formula	symmetry	case	theory	remark	(V − V0)/V0 [%]
Co2Ni6Si3Ge	P3m1	under 5 GPa	PBEsol	-	-2.102
hcp Zn	-	under 8 GPa	PBEsol	-	-7.125
SnMoS3Se	P3m1	under 1.5 GPa	rVV10	-	-3.608
Sr2TaSnO6	P4/mmm	under 10 GPa	PBE	-	-7.696
Li2AsCl	P-6m2	under 2 GPa	PBEsol	-	-5.736
TaNb2P3	I4/mmm	under 8 GPa	PBEsol	-	-3.971
ZnGeN2	P-6m2	under 12 GPa	PBE+D3(BJ)	-	-11.28
CdI2-type MnI2	-	under 2 GPa	rev-vdW-DF2	not the ground state	-7.697